1. BeAs (space group P21/m): r2SCAN, from the elastic constants polycrystalline longitudinal sound velocity 6.12 km/s, polycrystalline transverse sound velocity 3.75 km/s, Debye temperature θ_D calculated from elastic constants 480 K
2. Bi1 Cd6 Sr1 (space group P4/mmm), wavelength: 633, thickness: 10: PBE, for the best-conducting or the mean polarisation lowest plasmon energy ħω_p (highest-conductivity or averaged polarization) 8.39 eV
3. Ca1 Mg4 Pd1 (space group Cmcm): r2SCAN theoretical density 2.97 g/cc, ΔE vs. competing phases 9 meV atom⁻¹, E_coh per atom 2.50 eV atom⁻¹, density of states at the Fermi energy 0.39 per eV per atom
4. F8 Hg2 Rb1 Ta1 (space group P-31c): HSE06 net magnetization 0.00 μB per atom
5. K1 Li2 P1 S4 (space group I-42m): r2SCAN (remark: without LO-TO splitting) ω_max(Γ) 540 cm⁻¹
6. Se4 Sn1 Zr1 (space group Cmc21): r2SCAN+rVV10 (remark: without LO-TO splitting) ω_max(Γ) 301 cm⁻¹
7. Ti3B2N2 (space group R-3m): PBE formation energy -1.41 eV atom⁻¹
8. As1 Te2 Zr2 (space group R-3m): r2SCAN+rVV10 theoretical density 6.50 g/cc, ΔE vs. competing phases -18 meV atom⁻¹, E_coh per atom 5.20 eV atom⁻¹, density of states at the Fermi energy 0.34 per eV per atom
9. diantimony tritelluride (space group P-3m1): HSE06 computed band-gap energy 0.60 eV; vs observed: Sb2Te3 (tetradymite, R-3m): band gap 0.3 eV (298 K)
10. NaMgAl(CN2)F4 (space group Pnma): DD-r2SCANH smallest vertical gap relative to the band gap E_g, both from DD-r2SCANH 0.00 eV
11. shandite Ni3Sn2S2: r2SCAN net magnetization 0.00 μB per atom
12. Au2 Ta1 (space group Immm): r2SCAN V/N 17.1 Å^3/atom
13. CaCN2 (space group P63/mmc): r2SCAN, of the electrons alone, at long wavelengths refr. index 1.787, refractive index anisotropy (Δn) 0.468
14. Ca1 H1 Li2 Sb1 (space group P4/mmm): a calculation of effective masses (r2SCAN on HSE06's structure, without spin-orbit coupling) average hole effective mass (r2SCAN) 0.23 mₑ, DOS effective mass of electrons m_de 1.17 mₑ, minimum directional electron effective mass 0.61 mₑ, m*_e along the heaviest axis 0.63 mₑ, energy of the next band above the CBM at the same k-point, relative to the CBM 0.00 eV, valence-band DOS effective mass 0.26 mₑ
15. Bi2 Na1 Tl1 (space group P4/mmm): PBEsol, fully quasi-harmonic direction-averaged CLTE (PBEsol, full QHA, T = 300 K) 41.9 ppm/K
16. Cu1 In1 Pd2 (space group I4/mmm): r2SCAN formation energy -0.44 eV atom⁻¹